Computed values

Calculations on one impact of a neutral 50 eV Ar atom on amorphous SiO2 with 2.1 OSiMe3 and 2.1 OH per nm² (incident along the normal, aimed at a point 0.1 Å from the highest Si atom, on a line that passes 1.55 Å from H 1.8 Å above the top and 1.67 Å from H 1.9 Å above the top, slab at 0 K, depths below the host's highest atom, negative above it) with r²SCAN molecular dynamics (remark: the total energy wasn't well conserved; one trajectory, not a mean; a learned potential made the glass) yield a kinetic energy carried by the projectile 24.6 fs into the trajectory of 4.94 eV, a kinetic energy carried by the projectile 51.1 fs into the trajectory of 1.37 eV and a kinetic energy carried by the projectile 74.4 fs into the trajectory of 1.38 eV. Calculations on one impact of a neutral 50 eV Ar atom on Si(100)-(2×1) surface with all dimers doubly occupied by H (one per dimer atom) (incident at 75° from the normal, on a line that passes 1.61 Å from H 1.4 Å above the top and 0.75 Å from H 1.4 Å above the top, slab at 0 K, depths below the host's highest atom, negative above it) with r²SCAN molecular dynamics (remark: one trajectory, not a mean) yield a kinetic energy carried by the projectile 0.8 fs into the trajectory of 50.00 eV, a kinetic energy carried by the projectile 5 fs into the trajectory of 49.99 eV, a kinetic energy carried by the projectile 9.2 fs into the trajectory of 49.98 eV, a kinetic energy carried by the projectile 13.4 fs into the trajectory of 49.99 eV, a kinetic energy carried by the projectile 17.6 fs into the trajectory of 50.01 eV and a kinetic energy carried by the projectile 21.7 fs into the trajectory of 50.03 eV. Calculations on one impact of a neutral 75 eV Ar atom on bare Mo(110) slab (incident along the normal, aimed at a point 0.1 Å from the highest Mo atom, on a line that passes 0.10 Å from Mo at the top and 1.47 Å from Mo 2.1 Å below the top, slab at 0 K, depths below the host's highest atom, negative above it) with r²SCAN molecular dynamics (remark: one trajectory, not a mean) yield a kinetic energy carried by the projectile 0.7 fs into the trajectory of 75.03 eV, a kinetic energy carried by the projectile 4.1 fs into the trajectory of 75.03 eV, a kinetic energy carried by the projectile 7.5 fs into the trajectory of 74.92 eV, a kinetic energy carried by the projectile 10.9 fs into the trajectory of 73.77 eV, a kinetic energy carried by the projectile 14.5 fs into the trajectory of 60.26 eV and a kinetic energy carried by the projectile 17.8 fs into the trajectory of 9.43 eV.